DFT results

## Bi4Ta3IO16 (P1)
r²SCAN+rVV10 results
shear modulus: 43 GPa
Young's modulus: 111 GPa

## Bi1 O4 Sc1 (I41/a)
r2SCAN results
formation energy: -2.02 eV/atom